AgAlGeS4 (I-4) / DFT (r2SCAN) / C16 -1.5 GPa
Mg2Mn2Ta2O9 (P-3c1), at 600 K / r²SCAN+U / frequency below which phonons contribute 50% of κ_L in 100 nm grains 66 cm^-1 / frequency below which phonons contribute 90% of κ_L in 100 nm grains 185 cm^-1